## FeI3 (space group R-3, rhombohedral)
r2SCAN+U+rVV10 results
E_form: -0.26 eV/atom

## LiTlS (space group P4/nmm, tetragonal)
r2SCAN results
E_form: -0.94 eV/atom

## CuBS2 (space group Pna21, orthorhombic)
r2SCAN results
E_form: -0.44 eV/atom

## Ti2Cu4Zn (space group R-3m, rhombohedral)
r2SCAN results
E_form: -0.11 eV/atom

## SrGaSn (space group P-6m2, hexagonal)
r2SCAN results
E_form: -0.62 eV/atom

## Na2NbF6 (space group P42/mnm, tetragonal)
r2SCAN results
E_form: -3.21 eV/atom

## BaLu2ZnO5 (space group Immm, orthorhombic)
HSE06 results
E_form: -2.91 eV/atom

## Sr2ZrReO6 (space group P21/c, monoclinic)
r2SCAN results
E_form: -2.95 eV/atom

## VCo3Be2 (space group P-3m1, trigonal)
PBEsol results
E_form: -0.34 eV/atom

## TaO2F (space group Pmma)
r2SCAN results
E_form: -3.26 eV/atom

## LiCu3Be2 (space group C2221), no spin
r2SCAN results
E_form: -0.02 eV/atom

## Na2Cu2TiSe4 (space group Pm, monoclinic)
PBE results
E_form: -0.87 eV/atom

## RbBa2F5 (space group R3m)
HSE06 results
E_form: -3.66 eV/atom

## MoN (space group P-6m2)
r2SCAN results
E_form: -0.49 eV/atom
lab value: MoN (phase not stated): formation enthalpy -17 kcal/mol

## PbBiO2F (space group Pm, monoclinic)
r2SCAN results
E_form: -1.64 eV/atom

## D019 ZrNi3
PBE results
E_form: -0.48 eV/atom